- thallium copper palladium fluoride (Tl2Cu3PdF12) (C2): HSE06 calculated least direct gap 3.14 eV, calculated band gap with spin-orbit coupling 3.12 eV